Computed values

1. As2Cs2S6U [C2/m, no. 12]: r²SCAN+rVV10 shifted to the HSE06 gap refractive index along a* (λ = 589 nm) 2.43, refractive index nc at 589 nm 3.09, refractive index along the b axis at 589 nm 3.24
2. ZrMnSi2 [Pbam]: DFT (r2SCAN) G 107 GPa, E 255 GPa, Poisson's coefficient ν 0.19, density 5.65 g/cc, bulk modulus under hydrostatic loading 135 GPa, universal anisotropy 0.06
3. AlNiZnZr [F-43m, no. 216]: DFT (r2SCAN) Ni–Al nearest-neighbor distance 2.69 Å, Zr–Ni nearest-neighbor distance 2.69 Å, Zr–Zn nearest-neighbor distance 2.69 Å
4. CrGe3La [P63/mmc, no. 194]: DFT (r2SCAN) bulk modulus B 78 GPa
5. Br6FrTa [C2/c, no. 15]: r²SCAN+rVV10 electron effective mass m* 2.60 m0
6. NiRuY2 [P4/mmm, no. 123]: DFT (r2SCAN) elastic tensor component C11 198 GPa, elastic tensor component C12 47.7 GPa, elastic tensor component C13 64.8 GPa, elastic tensor component C33 176 GPa, elastic tensor component C44 39.0 GPa, elastic tensor component C66 40.0 GPa
7. Ge3Sc8SeTe4 [R-3m, no. 166]: DFT (r2SCAN) 450 nm reflectance 37 %, 550 nm reflectance 36 %, 633 nm reflectance 43 %, 650 nm reflectance 44 %
8. Br6Ca2FRb3 [I4/mmm, no. 139]: r²SCAN+rVV10 energy separation between the two highest valence bands 0.00 eV
9. SrMg3Al8 [P3m1]: DFT (r2SCAN) ΔHf -0.06 eV atom⁻¹
10. CoO6Ru2 [Cmmm, no. 65]: r²SCAN+U average volume per atom 10.4 Å³/atom
11. Ba2Se4Si [P21/c, no. 14]: r²SCAN+rVV10 shifted to the HSE06 gap threshold energy for direct absorption of 1 per micrometer 3.25 eV, theoretical absorption edge offset above Eg 0.11 eV, threshold energy for direct absorption of 10 per micrometer 3.72 eV, coefficient of direct absorption for 589 nm light 0.00 per μm, limiting efficiency of a 0.5-micrometre-thick solar cell based on the direct absorption spectrum 2.6 %
12. Gd2OSe2 [Pnma, no. 62]: DFT (r2SCAN) electron effective mass for density of states calculations 1.1 m0, effective density of states for electrons at T = 300 K 2.8e+19 cm^-3, energy difference from the first conduction band to the next with the same spin 0.19 eV, hole eff. mass 1.3 m0, mh* (DOS) 1.3 m0, effective valence band density of states (300 K) 3.6e+19 cm^-3
13. Ca2Au5Si2 [P4/mmm]: DFT (r2SCAN) avg. Bader charge (Ca) 1.46 e, avg. Bader charge (Au) -0.78 e, avg. Bader charge (Si) 0.49 e
14. ScW2 [Fd-3m, no. 227]: DFT (r2SCAN) unscreened Drude plasma frequency ħω_p 5.25 eV, lowest volume plasmon energy Ep 19.11 eV, solar-weighted absorptance of an optically thick sample 37 %, T_vis of a 10 nm film 13 %, avg. Im ε_inter for λ from 800 to 2500 nm 42
15. F7PPb [P-1, no. 2]: hybrid DFT (HSE06) theoretical smallest direct band-gap energy Eg,dir 7.21 eV, theoretical band gap with SOC 6.62 eV, theoretical direct band gap with SOC 6.71 eV
16. MgPSe2S [C2/m]: r²SCAN+rVV10 shifted to the HSE06 gap refractive index at 589 nm nearly normal to the ab plane 2.31, n(589 nm) at 4° from the a axis 2.66, refractive index along the b axis at 589 nm 2.70
17. Y6ZnTe3Se2 [C2/m]: r²SCAN+rVV10 yttrium 4d density of states at the Fermi energy per eV per yttrium atom 0.57, zinc 3d density of states at the Fermi energy per eV per zinc atom 0.025, tellurium 5s density of states at the Fermi energy per eV per tellurium atom 0.005, tellurium 5p density of states at the Fermi energy per eV per tellurium atom 0.083, selenium 4p density of states at the Fermi energy per eV per selenium atom 0.045
18. NbPd3Pt4 [I4/mmm, no. 139]: DFT (r2SCAN) avg. Bader charge (Nb) 1.74 e, avg. Bader charge (Pd) -0.02 e, avg. Bader charge (Pt) -0.42 e
19. Bi2GaInO6 [P21/c, no. 14]: DFT (r2SCAN) avg. Bader charge (Bi) 1.94 e, avg. Bader charge (In) 1.94 e, avg. Bader charge (Ga) 2.00 e, avg. Bader charge (O) -1.30 e
20. Pd5IrTe12 [C2/m]: r²SCAN+rVV10 ⟨V_Bader⟩(Pd) 17.9 Å³, ⟨V_Bader⟩(Ir) 20.3 Å³, ⟨V_Bader⟩(Te) 29.2 Å³
21. O15Sr4Ti5Y [C2/m, no. 12]: r²SCAN+U ΔHf -3.45 eV atom⁻¹
22. Ag3Cl2CrF6 [C2/m, no. 12]: r²SCAN+U ⟨V_Bader⟩(Ag) 17.4 Å³, ⟨V_Bader⟩(Cr) 6.8 Å³, ⟨V_Bader⟩(Cl) 24.2 Å³, ⟨V_Bader⟩(F) 13.7 Å³
23. Rh2Sn2Sr [P4/nmm, no. 129]: DFT (r2SCAN) ΔHf -0.68 eV atom⁻¹
24. Co5Y4Zr [P4/mmm, no. 123]: DFT (r2SCAN) principal component of the electric field gradient at the zirconium site 7.33 ×10²¹ V/m², EFG asymmetry (Zr) 0.00, absolute value of the nuclear quadrupole coupling constant of zirconium 31.2 MHz, frequency of the uppermost Zr NQR line 9.36 MHz